Simulation summary

Mo(OH)Cl₄(ads) → MoCl₄(ads) + OH(ads) on Mo(110) was studied in harmonic transition-state theory on rev-vdW-DF2 (remark: this method missed its lab check on barriers), where its log10(kf/s⁻¹) at 200 °C equals 10.2, its log10(kf/s⁻¹) at 300 °C equals 10.7, its log10(kf/s⁻¹) at 400 °C equals 11.1 and its log10 kb (s⁻¹ per site, unit coverages) at 300 °C equals 1.4.
the reaction Ru(CH2CHCHCH2)(PhEt)* → Ru(cyclo[C(CHCH3)CHCHCHCHCH])(CH2CHCHCH2)* + H* on Ru(0001) (PhEt: ethylbenzene) was studied in harmonic transition-state theory on rev-vdW-DF2 (remark: this method missed its lab check on barriers), where its log10(kf/s⁻¹) at 200 °C equals 9.2, its log10(kf/s⁻¹) at 300 °C equals 9.9, its log10(kf/s⁻¹) at 400 °C equals 10.4, its log10 kb (s⁻¹ per site, unit coverages) at 300 °C equals -1.9 and its log10 of the reactive sticking coefficient at 300 °C equals 0.0.